Q: What does transition-state theory on rev-vdW-DF2//r2SCAN+rVV10 (no better than guessing on published processes) give for the initial uptake of RuO4 after the inhibitor 3-hexyne (100 Pa; a layer with a one-molecule gap in each cell wherever it stays) on bare Cu(111) versus methylated amorphous SiO2 (a model of SiOCH), with 2.8 Si-CH3 and 1.4 OH per nm² (precursor at 10 Pa) (remark: this method missed its lab check on sticking probabilities; first steps on ideal surfaces, not a film's selectivity; one patch of a glass that a learned potential made; the slab may have a lower form; this approach missed its lab check on selectivity; uptake on Cu(111) may be too high; uptake on SiOCH may be too low)?
A: The decadic logarithm of the uptake rate ratio r(Cu(111))/r(SiOCH) at 150 °C is 13.8, the decadic logarithm of the uptake rate ratio r(Cu(111))/r(SiOCH) at 250 °C is 11.9 and the decadic logarithm of the uptake rate ratio r(Cu(111))/r(SiOCH) at 350 °C is 10.6.